Simulation summary

At the ωB97M-V without VV10//ωB97X-D3(BJ) level, gaseous YH(vinyl)2 (name: hydridodivinylyttrium) (remark: not checked against measurements) shows a static isotropic electronic polarizability α_iso of 13.6 Å3.